Simulation summary

When GeSnZr4 in Imma is calculated with HSE06, the atomic volume is 21.4 Å^3/atom.